Calculated properties

At the PET-OMat-S (machine-learned potential) level, Ga₂ZnRu₃ in No. 123 shows a volume of 13.9 Å3/atom.